First-principles data

When the reaction Ga(CH3)3(g) + H* → Ga(CH3)2* + CH4(g) (exchange with a surface group; the two bonds swap partners) at a surface Si atom on H-covered Si(111) (1.15 nm² cell) is calculated with r2SCAN+rVV10, the Ga-Si bond length of the newly formed bond in the product is 2.41 Å.